Calculated properties

DFT-HSE06 gives PbCuF3 [P63] a calculated direct band gap of 2.72 eV.

r²SCAN+U+rVV10 gives VMoCl6 [R-3] a volume per atom of 21.7 Å³ per atom.

r²SCAN+rVV10 predicts that rock-salt tin monoarsenide has a total magnetic moment per atom of 0.00 μB per atom.

DFT-HSE06 gives La2PdPtBi2 [I-42d] a calculated direct band gap of 0.37 eV, a density of 10.06 g/cc and an E_compound − E_competing phases of 0 meV/atom.

DFT-r2SCAN predicts that LiMgPt2 [No. 123] (non-spin-polarized) has a shear modulus μ of 56 GPa and a modulus of elasticity in tension of 147 GPa.

DFT-r2SCAN gives CrBe2 [No. 227] a formation energy per atom of -0.28 eV atom⁻¹.

DFT-PBEsol gives Ir2MnAl [No. 166] a μ_0M (PBEsol) of 0.00 T.

DFT-HSE06 gives SiNH [Pca21] a calculated direct band gap of 6.65 eV.